DFT results

Task: estimate the r2SCAN on r2SCAN+rVV10 geometries result for an Al atom (in AlBr; bonded to Br, and to 3 O of the surface) of the adsorbed product of the step O-H* + O-AlBr2* → (O)2AlBr* + HBr (earlier: AlBr3 monomer binds at O-H and loses Br as HBr) on hydroxylated α-Al2O3(0001), with 15.3 bridging OH per nm² (coverage 0.73 per nm²) (remark: the product may have lower forms).
Answer: Q_Bader of Al (ground state) 2.45 e, Bader charge on core-ionised Al, counting the hole's positive charge 2.80 e and Bader electrons gained by the adsorbate upon core-hole creation (overestimates the charge transfer) 0.38

Q: What does ωB97X-D3(BJ) give for the protonolysis reaction SiBr3NH2(g) + NH3(g) → SiBr2(NH2)2(g) + HBr(g)?
A: The entropy change of the reaction at 298 K and 1 bar is -9.0 J/(mol K) and the zero-point energy correction to the reaction enthalpy is -6.0 kJ mol⁻¹.